Calculated properties

Compound	Functional	Remark	Result
Au(111) on KBr(001) (rock salt structure)	r²SCAN+rVV10	-	film–substrate separation 3.14 angstrom
Bi(0001) on a BeO(11−20) substrate	r²SCAN+rVV10	-	film–substrate separation 3.14 angstrom
Rh(001) on a quartz-type SiO2(0001) substrate	r²SCAN+rVV10	-	film–substrate separation 3.00 angstrom
Ir(111) on LiF(001) (rock salt structure)	r²SCAN+rVV10	-	film–substrate separation 3.07 angstrom
W(100) contact to monolayer SnS	r²SCAN+rVV10	the sheet didn't stay whole	vertical separation d_z at the interface 1.751 angstrom
Bi(0001) on a Sr2TiO4(001) substrate	r²SCAN+rVV10	-	film–substrate separation 2.61 angstrom
MoO3/Bi2Te2Se heterobilayer	r²SCAN+rVV10	unreliable, as it has next to no gap	interfacial distance 2.953 angstrom
Pb(111) on NaCl(001) (rock salt structure)	r²SCAN+rVV10	-	film–substrate separation 3.54 angstrom